Compound; Symmetry; Method; Refractive index for light polarized perpendicular to the c axis; n_c
Sr4GeTe5; I4, No. 79; r²SCAN; 2.642; 2.504
BaAgPS4; I-4; r²SCAN; 2.213; 2.000